WC run on ZrWN₂ (P3̄m1, #164) finished: volume = 11 Å³/atom